First-principles data

Formula; Symmetry; Method; Remark; Result
BaSrCdSb2; Cm; SCAN; -; computed band gap 0.73 eV
V2SiO5; I41/amd; GGA-PBEsol; -; "elastic stiffness constant C13 135.5 GPa; elastic stiffness constant C33 235.9 GPa; elastic stiffness constant C44 92.25 GPa; maximum local spin moment 1.412 μB; VRH Poisson's ratio 0.309; longitudinal sound speed in the polycrystalline material 8.889 km s⁻¹"
Ti3TaIn2; P-3m1; GGA-PBEsol; -; computed band gap 0.00 eV
Sc2InTe; R3m; LDA; doubtful; mean magnitude of the group velocity on the Fermi surface 2.793 10⁵ m/s